DFT results

Q: What does HSE06 give for BaZn(CO3)F2 in #176?
A: The magnetization M is 0.0 μB per atom.

Q: What does rev-vdW-DF2 give for 2H-WS2 in #194?
A: The magnetization M is 0.0 μB per atom.

Task: estimate the r2SCAN+rVV10 result for Cs2NaCrF6 in R-3m (remark: the magnetic order is undecided).
Answer: magnetization M 0.3 μB per atom

Q: What does optB88-vdW give for Ca2Cu in Pnma?
A: The magnetization M is 0.0 μB per atom.

Task: estimate the r2SCAN result for Sc4GaS3 in #139.
Answer: magnetization M 0.0 μB per atom

Q: What does r2SCAN give for La2Ni4CuGe3 in #115?
A: The magnetization M is 0.0 μB per atom.

Q: What does HSE06+D3 give for L-SbOF?
A: The magnetization M is 0.0 μB per atom.

Task: estimate the r2SCANh result for Mg16TiGe7Si8N32 in Cm.
Answer: magnetization M 0.0 μB per atom

Task: estimate the r2SCAN result for Na2CuP in #63.
Answer: magnetization M 0.0 μB per atom

Task: estimate the r2SCAN result for ScW24Mo7 in #225.
Answer: magnetization M 0.0 μB per atom

Q: What does r2SCAN give for PbZn11Ti24O60 in #44?
A: The magnetization M is 0.0 μB per atom.

Q: What does r2SCAN give for Cu7MgSb8F48 in #225?
A: The magnetization M is 0.0 μB per atom.

Task: estimate the r2SCAN+rVV10 result for Ba3InAs3 in #64.
Answer: magnetization M 0.0 μB per atom

Q: What does r2SCAN+rVV10 give for Ba2Sb2S5 in #29?
A: The magnetization M is 0.0 μB per atom.

Task: estimate the r2SCAN result for hexagonal perovskite Ba3NiIr2O9.
Answer: magnetization M 0.4 μB per atom

Task: estimate the r2SCAN+U result for Sr8Y3Cu8ScNb4O32 in P1.
Answer: magnetization M 0.0 μB per atom

Q: What does r2SCAN give for Y4ZnN3 in #194 (remark: the magnetic order is undecided)?
A: The magnetization M is 0.1 μB per atom.

Task: estimate the r2SCAN result for Cs2MoS4 in #62.
Answer: magnetization M 0.0 μB per atom

Task: estimate the r2SCAN result for Ag3AsO4 in #218.
Answer: magnetization M 0.0 μB per atom

Q: What does r2SCAN+rVV10 give for PrCuS2 in #14 (remark: 4f moments left out)?
A: The magnetization M is 0.0 μB per atom.

Q: What does r2SCAN give for ScU4N5 in #166?
A: The magnetization M is 0.0 μB per atom.

Task: estimate the r2SCAN result for LaCu3Fe4O12 in #204.
Answer: magnetization M 0.7 μB per atom

Task: estimate the r2SCAN+rVV10 result for Cu16Hg7RhSi8Te24S8 in #8.
Answer: magnetization M 0.0 μB per atom

Q: What does r2SCAN give for Sc2AgSe in #63?
A: The magnetization M is 0.0 μB per atom.